First-principles data

Ga2Zr (Cmmm, #65) was studied in r²SCAN, where its resistivity times mean free path along worst axis equals 27.1 ×10⁻¹⁶ Ω m².

Rh2MnMo (I4/mmm, #139) was studied in r²SCAN, where its resistivity times mean free path along worst axis equals 12.8 ×10⁻¹⁶ Ω m².